1. K2Ag (I4/mcm): r²SCAN incompressibility 11 GPa
2. CdSnP2 (P-4m2), temperature: 300: Boltzmann equation in PET-MAD, on a structure that the potential relaxed and DFT didn't mean phonon thermal conductivity κph at room temperature from the Peierls-Boltzmann equation with a learned interatomic potential 20.98 W/(m·K), highest principal lattice thermal conductivity at room temperature from the Peierls–Boltzmann equation with a machine-learned force field 21.40 W/(m·K), smallest principal value of the MLIP-based BTE lattice thermal conductivity tensor at room temperature 20.14 W/(m·K), MLIP-based Boltzmann-transport lattice thermal conductivity anisotropy (highest/lowest direction) at room temperature 1.06, Tr(κL)/3 of the isotope-pure crystal at room temperature from the phonon Boltzmann equation with an ML interatomic potential 22.47 W/(m·K), mode-averaged relative phonon linewidth ⟨Γ/ω⟩ (MLFF + BTE, 300 K) 0.45 % [experimental value: CdSnP2 (chalcopyrite, I-42d): thermal conductivity = 14 W/(m K) (300 K)]
3. RbNaHgSnTe4 (C2): r²SCAN calculated density 5.00 g/cm³, cohesive energy (E_coh) 2.44 eV/atom
4. Ga3OCl5 (1-10) (P-1): r²SCAN surface energy σ 0.1 J/m^2
5. BeCN2 (Cmc21), temperature: 300: PET-MAD, anharmonic (SCPH), on a structure that the potential relaxed and DFT didn't lowest static phonon frequency in the supercell at room temperature (SCPH, machine-learned potential) 47 1/cm, lowest cell-doubling ω_static (SCPH, 300 K, MLIP) 76 1/cm, static frequency of the lowest-lying zone-centre optic mode, provided it is polar, at room temperature by SCPH with a machine-learning interatomic potential 268 1/cm, SCPH anharmonicity parameter σ at room temperature with quantum nuclear motion, using a machine-learning interatomic potential 0.20, vibrational free energy at room temperature from SCPH with a machine-learned potential 137.6 meV atom⁻¹, temperature above which the structure is dynamically stable by SCPH with a machine-learning interatomic potential 0.0 K
6. As2O5 (C2/c): a learned potential, harmonic, on a structure that the potential relaxed and DFT didn't lowest Γ-point optical phonon frequency from a machine-learned potential (negative if imaginary) 104 1/cm, highest zone-centre mode wavenumber from an ML force field neglecting LO/TO splitting 992 1/cm, lowest vibrational wavenumber among modes that double the unit cell (machine-learned force field, negative when imaginary) 78 1/cm, imaginary soft-mode frequency from an ML potential (most negative value, 0 if none) 0 1/cm, phonon ω_max (MLIP) 1041 1/cm, MLIP-predicted mean phonon wavenumber 469 1/cm
7. CrWO4 (P-1): HSE theoretical minimum direct band gap 1.85 eV, calculated density 8.03 g/cm³, energy relative to competing phases 44 meV atom⁻¹
8. Ca2TiNbO6 (P21/c): r2SCAN+rVV10 spin polarization of the current (negative for minority spin) 0.00 %, vF (rms) 4.12 10⁵ m/s, min. plasma freq. over all directions 3.08 eV, ρ × λ 20.0 10⁻¹⁶ Ω m², resistivity–mean free path product along the most favorable axis 18.7 10⁻¹⁶ Ω m², (ρλ)_max (worst axis) 21.3 10⁻¹⁶ Ω m²
9. Zr3SeS5 (0001) (P31m): r2SCAN+rVV10 surface energy σ 0.1 J/m^2
10. stannite Ag2ZnSiSe4, temperature: 600, bands: hse06, carriers: holes, doping: 19: strained cells' stresses (r2SCAN) longitudinal modulus CL as entered in AMSET 81 GPa
11. Pt16Sn15S17 (R3): HSE theoretical energy gap 0.7 eV
12. Dy2Ir2In (P4/mbm): r²SCAN calculated density 12.92 g/cm³, density of states at the Fermi level 0.504 per eV per atom
13. GaRuO4 (P21/c): Boltzmann equation in r2SCAN (remark: without scattering by spins) κL anisotropy (max/min) at room temperature from the r²SCAN phonon BTE 1.36, κ_lat along the lowest-conductivity axis (T = 300 K, BTE, r²SCAN) 14.96 W/(m·K), Tr(κL)/3 at room temperature from DFT (r2SCAN) and the Boltzmann transport equation 17.02 W/(m·K)
14. ScHf2N2 (Immm): r²SCAN incompressibility 178 GPa
15. PtBe2Al (211) (Fm-3m): r²SCAN electron work function 4.7 eV
16. Ca2OBr2 (Ibam): r²SCAN DOS effective mass of electrons mde 0.72 m0, DOS effective mass md* for holes 5.15 m0, smallest vertical gap to the next band up among states near the conduction band edge 1.15 eV, minimum directional electron effective mass 0.47 m0, largest principal value of the conduction-band effective mass tensor 0.93 m0, absolute CBM offset between spin channels 0.00 eV